DFT results

| crystal | symmetry | functional | remark | formation energy referenced to the I4/mmm phases of PdAu6In and PdAu6Al [meV/atom] |
|---|---|---|---|---|
| Pd2Au12AlIn | No. 65 | DFT (r2SCAN) | doubtful: it includes the strain energy of another functional's geometry | 5.013 |